DFT results

tetragonal LaMoO4 (space group P4/nbm, no. 125) / r2SCAN+U / zz component of the La electric-field-gradient tensor in its principal axis system 6.86 ×10²¹ V/m² / EFG asymmetry parameter η at the La site 0.01 / La NQCC (absolute value) 34.2 MHz / maximum lanthanum nuclear quadrupole resonance (NQR) frequency 7.32 MHz / zz component of the Mo electric-field-gradient tensor in its principal axis system 2.52 ×10²¹ V/m² / EFG asymmetry parameter η at the Mo site 0.01